| Compound | Symmetry | Theory | Result |
|---|---|---|---|
| Zr2WB6 | P6/mmm | r2SCAN | avg. Bader vol. (Zr) 11.3 Å³; avg. Bader vol. (W) 13.6 Å³; avg. Bader vol. (B) 8.5 Å³ |
| C8H8CuN14O4 | P21/c | r2SCAN+rVV10 | avg. Bader vol. (Cu) 9.9 Å³; avg. Bader vol. (C) 7.0 Å³; avg. Bader vol. (O) 17.0 Å³; avg. Bader vol. (N) 13.4 Å³; avg. Bader vol. (H) 3.8 Å³ |
| Cs4Y3ScSe8 | R-3m | r2SCAN+rVV10 | avg. Bader vol. (Cs) 36.2 Å³; avg. Bader vol. (Y) 15.3 Å³; avg. Bader vol. (Sc) 11.4 Å³; avg. Bader vol. (Se) 37.1 Å³ |
| Rb2HgBr | Cmcm | r2SCAN+rVV10 | avg. Bader vol. (Rb) 33.1 Å³; avg. Bader vol. (Hg) 49.3 Å³; avg. Bader vol. (Br) 51.2 Å³ |
| Y5Rh15B4 | P4/mmm | r2SCAN | avg. Bader vol. (Y) 13.1 Å³; avg. Bader vol. (Rh) 17.6 Å³; avg. Bader vol. (B) 6.5 Å³ |
| K2NiO2 | I4/mmm | r2SCAN+U | avg. Bader vol. (K) 20.3 Å³; avg. Bader vol. (Ni) 21.2 Å³; avg. Bader vol. (O) 18.3 Å³ |
| Y5Co2Cu | I4/mcm | r2SCAN | avg. Bader vol. (Y) 19.7 Å³; avg. Bader vol. (Co) 26.8 Å³; avg. Bader vol. (Cu) 36.0 Å³ |
| Mn3Pd2Au | P4/mmm | r2SCAN | avg. Bader vol. (Mn) 11.6 Å³; avg. Bader vol. (Pd) 18.2 Å³; avg. Bader vol. (Au) 20.4 Å³ |
| GaHf5S8 | C2/m | r2SCAN | avg. Bader vol. (Ga) 28.8 Å³; avg. Bader vol. (Hf) 12.8 Å³; avg. Bader vol. (S) 25.6 Å³ |
| La3YS4 | C2/m | r2SCAN | avg. Bader vol. (La) 22.7 Å³; avg. Bader vol. (Y) 15.6 Å³; avg. Bader vol. (S) 27.8 Å³ |
| ScZrCSe | P-6m2 | r2SCAN | avg. Bader vol. (Sc) 10.1 Å³; avg. Bader vol. (Zr) 13.1 Å³; avg. Bader vol. (C) 17.2 Å³; avg. Bader vol. (Se) 25.3 Å³ |
| α-GaO(OH) | Pnma | r2SCAN | avg. Bader vol. (Ga) 7.0 Å³; avg. Bader vol. (O) 12.2 Å³; avg. Bader vol. (H) 1.4 Å³ |
| Cs2NaBiBr6 | P21/c | r2SCAN+rVV10 | avg. Bader vol. (Cs) 40.6 Å³; avg. Bader vol. (Na) 9.2 Å³; avg. Bader vol. (Bi) 21.3 Å³; avg. Bader vol. (Br) 41.8 Å³ |
| Mn5Si4O14 | P-1 | r2SCAN+U | avg. Bader vol. (Mn) 10.8 Å³; avg. Bader vol. (Si) 2.8 Å³; avg. Bader vol. (O) 15.6 Å³ |
| IrSi3P3 | P21 | r2SCAN | avg. Bader vol. (Ir) 21.0 Å³; avg. Bader vol. (Si) 10.0 Å³; avg. Bader vol. (P) 21.9 Å³ |
| LaYNBr3 | C2/m | r2SCAN+rVV10 | avg. Bader vol. (La) 20.9 Å³; avg. Bader vol. (Y) 14.8 Å³; avg. Bader vol. (N) 18.3 Å³; avg. Bader vol. (Br) 36.3 Å³ |
| Cs2TlLaBr6 | P21/c | r2SCAN+rVV10 | avg. Bader vol. (Cs) 40.2 Å³; avg. Bader vol. (Tl) 32.0 Å³; avg. Bader vol. (La) 21.6 Å³; avg. Bader vol. (Br) 43.9 Å³ |
| Sc12Ni5Ga | Immm | r2SCAN | avg. Bader vol. (Sc) 15.0 Å³; avg. Bader vol. (Ni) 25.9 Å³; avg. Bader vol. (Ga) 37.0 Å³ |
| Zr3Cu8 | Pnma | r2SCAN | avg. Bader vol. (Zr) 14.3 Å³; avg. Bader vol. (Cu) 14.3 Å³ |
| Sr6Rh2Au | P-31m | r2SCAN | avg. Bader vol. (Sr) 28.7 Å³; avg. Bader vol. (Rh) 52.9 Å³; avg. Bader vol. (Au) 63.1 Å³ |
| Ba2ScGaTe5 | Cmc21 | r2SCAN+rVV10 | avg. Bader vol. (Ba) 28.2 Å³; avg. Bader vol. (Sc) 12.2 Å³; avg. Bader vol. (Ga) 17.9 Å³; avg. Bader vol. (Te) 44.3 Å³ |
| K2Mn2(SO4)3 | P213 | r2SCAN+U | avg. Bader vol. (K) 20.5 Å³; avg. Bader vol. (Mn) 10.0 Å³; avg. Bader vol. (S) 3.5 Å³; avg. Bader vol. (O) 15.8 Å³ |
| V6GaSi | Amm2 | r2SCAN | avg. Bader vol. (V) 11.8 Å³; avg. Bader vol. (Ga) 16.7 Å³; avg. Bader vol. (Si) 18.1 Å³ |
| Rh2HfIn | I4/mmm | r2SCAN | avg. Bader vol. (Rh) 19.0 Å³; avg. Bader vol. (Hf) 12.8 Å³; avg. Bader vol. (In) 15.7 Å³ |
| CoRhAs6 | C2/m | r2SCAN | avg. Bader vol. (Co) 11.6 Å³; avg. Bader vol. (Rh) 16.8 Å³; avg. Bader vol. (As) 19.4 Å³ |
| Ca3MoN3 | Cmcm | r2SCAN | avg. Bader vol. (Ca) 13.0 Å³; avg. Bader vol. (Mo) 22.4 Å³; avg. Bader vol. (N) 17.6 Å³ |
| Cu2HfTeSe2 | C2/m | r2SCAN | avg. Bader vol. (Cu) 14.4 Å³; avg. Bader vol. (Hf) 13.9 Å³; avg. Bader vol. (Te) 32.3 Å³; avg. Bader vol. (Se) 31.9 Å³ |
| Li4Y3US8 | R-3m | r2SCAN | avg. Bader vol. (Li) 4.0 Å³; avg. Bader vol. (Y) 14.3 Å³; avg. Bader vol. (U) 20.4 Å³; avg. Bader vol. (S) 31.6 Å³ |
| FeSnOS | P4/nmm | r2SCAN | avg. Bader vol. (Fe) 10.5 Å³; avg. Bader vol. (Sn) 21.4 Å³; avg. Bader vol. (O) 13.0 Å³; avg. Bader vol. (S) 25.0 Å³ |
| Ba5InSe6 | C2/m | r2SCAN+rVV10 | avg. Bader vol. (Ba) 28.2 Å³; avg. Bader vol. (In) 25.4 Å³; avg. Bader vol. (Se) 41.2 Å³ |
| MnH2Se2 | C2/m | r2SCAN+rVV10 | avg. Bader vol. (Mn) 10.0 Å³; avg. Bader vol. (H) 10.3 Å³; avg. Bader vol. (Se) 29.9 Å³ |
| Mg3TiPd4 | P4/mmm | r2SCAN | avg. Bader vol. (Mg) 5.6 Å³; avg. Bader vol. (Ti) 9.7 Å³; avg. Bader vol. (Pd) 25.0 Å³ |